We ran r2SCAN+D3(BJ) on β-InSe (P63/mmc) and found that its lowest ω_opt(Γ) (< 0 if imaginary) is 17.55 cm⁻¹.

We ran r2SCAN+D3(BJ) on TiSOCl6 (P-1, #2) (ε_biax = -2% in the (001) plane) and found that its hole eff. mass (directional harmonic avg.) is 2.425 m0, its E_strained − E_unstrained is 1.490 meV per atom and its average in-plane stress (tensile positive) is -0.390 GPa.

We ran GGA-PBEsol on Cs2KCoC6N6 (Fm-3m, #225) and found that its lowest ω_opt(Γ) (< 0 if imaginary) is -83.03 cm⁻¹.

We ran LAK on Pt6AlIn (P4/mmm, #123) (P4/mmm-ordered, unlike-pair fraction 33%) (remark: doubtful: it includes the strain energy of another functional's geometry) and found that its energy relative to the Fm-3m ordering is -27.91 meV per atom.

When SrMg2Ir4Si4 (I-42m, #121) (P = 5 GPa) is calculated with GGA-PBEsol, the cell volume per atom is 17.2 Å³ per atom.

When CdHg7Te8 (C2/m, #12) (P = 1 GPa) is calculated with GGA-PBEsol, the calculated VBM–CBM gap is 0.00 eV.

When HfPtVS6 (P-31m, #162) is calculated with PET-OMat-S (machine-learned potential) (remark: doubtful: it includes the strain energy of another functional's geometry), the heat of formation is -0.86 eV per atom.

We ran GGA-PBEsol on Rb2GeBr3Cl2I (Cm, #8) and found that its cell volume per atom is 32.0 Å³ per atom.

We ran GGA-PBEsol on Y3Hg4Al2 (C2/m, #12) (keeping the Y3Zn4Al2 lattice) and found that its DOS near EF (about ±0.2 eV) is 0.529 states/eV per atom.

When MgGaF5 (P-1, #2) is calculated with GGA-PBEsol (remark: doubtful), the lowest ω_opt(Γ) (< 0 if imaginary) is -141.7 cm⁻¹.

When CoPd3Pt3 (R3m, #160) is calculated with GGA-PBEsol, the calculated VBM–CBM gap is 0.00 eV.

When Mn2Co2PtNi3 (C2/m, #12) is calculated with PBEsol+DMFT (remark: not the ground state), the largest screened d-shell local moment in the paramagnetic phase is 3.356 μB and the max. instantaneous d moment is 3.556 μB.

We ran r²SCAN on LaAu2ZnSb (P4/nmm, #129) and found that its heat of formation is -0.66 eV per atom.

When SnCd3STe3 (P3m1, #156) is calculated with PET-OMat-S (machine-learned potential), the shear modulus (VRH average) is 10.26 GPa, the Hill-averaged Young's modulus is 27.64 GPa, the stiffness matrix element C11 is 51.79 GPa, the stiffness matrix element C12 is 35.31 GPa, the stiffness matrix element C13 is 16.44 GPa and the stiffness matrix element C33 is 39.53 GPa.

We ran GGA-PBEsol on PX-phase lead(II) titanate and found that its hole eff. mass (directional harmonic avg.) is 1.082 m0.

We ran EAM (force field) on FePd6Cu (P4/mmm) and found that its shear modulus (VRH average) is 54.31 GPa, its Hill-averaged Young's modulus is 148.6 GPa, its stiffness matrix element C11 is 228.9 GPa, its stiffness matrix element C12 is 167.4 GPa, its stiffness matrix element C13 is 166.9 GPa and its stiffness matrix element C33 is 228.0 GPa.

When Ga5N2P2As (C2) (Imm2 order) is calculated with PET-OMat-S+D3(BJ) (machine-learned potential), the cell volume per atom is 16.7 Å³ per atom.

When SnC9Si2 (P-4m2, #115) is calculated with r²SCAN, the lattice parameter a is 2.852 Å, the c-axis length is 12.78 Å, the mass density is 4.520 g/cm^3, the avg. NN distance rNN is 1.732 Å, the d_min(C–first shell) is 1.637 Å and the longest C–neighbour distance in the first coordination sphere is 1.837 Å.

When TiRhCoGa (I-4m2, #119) is calculated with GGA-PBEsol, the DOS near EF (about ±0.4 eV) is 0.619 states/eV per atom and the maximum local spin moment is 0.903 μB.

We ran r2SCAN+D3(BJ) on V4SeS3Te4 (Cm, #8) and found that its cell volume per atom is 21.9 Å³ per atom.

We ran BEEF-vdW on FeIr3 (Pm-3m, #221) (-0.8% axial strain in the [001] direction) and found that its magnetic moment per atom is 0.00 μB per atom.

We ran GGA-PBEsol on Al3In3Se2S4 (P1, #1) and found that its shear modulus (VRH average) is 24.53 GPa, its Hill-averaged Young's modulus is 59.18 GPa, its VRH Poisson's ratio is 0.206, its longitudinal wave speed cL in a polycrystal is 3.766 km/s and its polycrystalline shear wave velocity is 2.291 km/s.

When TiMo3S2Te6 (P3m1, #156) is calculated with r2SCAN+rVV10, the cell volume per atom is 24.0 Å³ per atom.

When C4H9NO4Se (Pc) (-0.8% biaxial strain in the (001) plane) is calculated with DD-r2SCANH, the calculated VBM–CBM gap is 7.28 eV.

We ran GW (G0W0 from r2SCAN) on C10H8BrN3O2 (P21/m, #11) (ε_biax = +2% in the (001) plane) and found that its calculated VBM–CBM gap is 5.03 eV.

When PtAg (R-3m, #166) (P = 7.5 GPa) is calculated with GGA-PBEsol, the DOS near EF (about ±0.2 eV) is 0.673 states/eV per atom and the average electron speed at the Fermi level is 5.307 10⁵ m/s.

We ran SG4 on Ba3Ti2O7 (Imm2, #44) (ε_biax = -3% in the (010) plane) and found that its cell volume per atom is 13.5 Å³ per atom.

When CoNi8CuSn2 (P3m1) is calculated with MACE-MPA-0 (machine-learned potential), the cell volume per atom is 12.5 Å³ per atom.

We ran HSE on K4AuCuAsP (Cm) (at 3 GPa) and found that its longest K–neighbour distance in the first coordination sphere is 4.021 Å and its (V − V0)/V0 is -9.707 %.

When ZrPtS4 (I41md, #109) is calculated with r²SCAN, the heat of formation is -0.83 eV per atom.

When Hg3SnSe3Te (Amm2, #38) is calculated with HSE, the DOS near EF (about ±0.2 eV) is 0.203 states/eV per atom.

We ran r²SCAN on K2NaTa3O9 (P-3m1, #164) (-2.4% (0001) biaxial strain, out-of-plane dimension fixed) and found that its E_strained − E_unstrained is 24.28 meV per atom and its average in-plane stress (tensile positive) is -13.10 GPa.